Q: What does DFT-r2SCAN give for B₆Ba (Pm-3m, cubic)?
A: The rigidity modulus is 139 GPa, the E-modulus is 319 GPa, the ν is 0.15, the volumetric mass density is 4.32 g cm⁻³, the incompressibility K is 150 GPa and the A_U is 0.28.
When it is measured, the Young's modulus is 385.4 GPa (293 K) and the density is 4.35 g/cm³ (theoretical density).

Task: estimate the DFT-r2SCAN result for Ag₅F₄S (I4/m, tetragonal).
Answer: DOS at the Fermi level 0.48 per eV per atom

Q: What does DFT-r2SCAN give for Sc2MgRh3 (P4/mmm)?
A: The real part of the relative permittivity at 633 nm is -6.5 and the imaginary dielectric function ε_2(633 nm) is 13.

Q: What does DFT-r2SCAN give for MgO₆Ra₂Ru (Fm-3m, cubic)?
A: The lightness (L*) is 60, the CIELAB red-green coordinate a* is 1, the CIELAB yellow-blue coordinate b* is 1 and the colour coordinate C* (CIELAB) is 2.

Q: What does DFT-HSE06 give for AgLaO₂ (P6₃/mmc, hexagonal)?
A: The theoretical minimum direct band gap is 4.30 eV and the theoretical band gap in the presence of spin-orbit coupling is 4.16 eV.

Task: estimate the r2SCAN+rVV10 result for Cu₂GaSnTe₄ (I-42m, tetragonal).
Answer: mean energy of the filled tin 5s states measured from the Fermi level -7.16 eV, number of electrons in occupied 5p states per Sn atom 2.0, number of electrons in occupied 5s states per Te atom 1.7, mean energy of the filled tellurium 5s states measured from the Fermi level -12.09 eV, number of electrons in occupied 5p states per Te atom 4.4 and mean energy of the filled tellurium 5p states measured from the Fermi level -3.62 eV

Q: What does DFT-HSE06 give for Cl₅Nb₃O₂ (Pnnm, orthorhombic)?
A: The theoretical bandgap energy is 1.82 eV.

Q: What does r2SCAN+SOC give for Mg3PoO6 (R-3)?
A: The spin-splitting energy ΔE (VB) is 0.00 meV, the valence-band spin-splitting coefficient α is 0.00 eV Å, the conduction-band spin splitting is 0.00 meV and the CB spin-splitting coefficient α is 0.00 eV Å.

Q: What does DFT-r2SCAN give for Cd₂MgS₃ (Cmc2₁, orthorhombic)?
A: The elastic stiffness C44 is 16.1 GPa, the elastic stiffness C55 is 16.0 GPa and the elastic stiffness C66 is 17.5 GPa.

Task: estimate the DFT-r2SCAN result for Ba₂O₆PdPo (Fm-3m, cubic).
Answer: minimum Pd–O interatomic distance 2.04 Å, minimum Po–O interatomic distance 2.16 Å and minimum Ba–O interatomic distance 2.97 Å

Task: estimate the DFT-r2SCAN result for Ga₃Pd₅Sr₂ (Ibam, orthorhombic).
Answer: minimum Pd–Ga interatomic distance 2.49 Å and minimum Sr–Pd interatomic distance 3.23 Å

Q: What does DFT-r2SCAN give for La2NiPt3As4 (P-4m2)?
A: The R(450 nm) is 45 %, the R(550 nm) is 46 %, the R(633 nm) is 46 % and the R(650 nm) is 46 %.

Q: What does DFT-r2SCAN give for Cu2CdCl4 (P-42m)?
A: The theoretical minimum direct band gap is 1.07 eV.

Q: What does DFT-r2SCAN give for Bi₂Pd₃ (Ibam, orthorhombic)?
A: The unscreened Drude plasma frequency ħω_p is 4.26 eV, the unscreened plasma energy (minimum over polarisation directions) is 3.88 eV, the lowest plasmon energy is 13.65 eV, the LSPR quality factor −ε′/ε″ (λ = 633 nm) is 0.36, the solar absorptance of an opaque sample is 35 % and the daylight transmission at 10 nm thickness is 23 %.

Q: What does DFT-r2SCAN give for CuLaSi₃Y (Fmmm, orthorhombic)?
A: The lightness (L*) is 75, the CIELAB red-green coordinate a* is 3, the CIELAB yellow-blue coordinate b* is 4 and the colour coordinate C* (CIELAB) is 5.

Task: estimate the DFT-r2SCAN result for CaMn2AsN (Cmcm).
Answer: number of electrons in occupied 3d states per Mn atom 5.6, band center ε_3d − E_VBM of occupied Mn states -2.94 eV, number of electrons in occupied 4s states per As atom 1.7, band center ε_4s − E_VBM of occupied As states -11.81 eV, number of electrons in occupied 4p states per As atom 4.4 and band center ε_4p − E_VBM of occupied As states -3.76 eV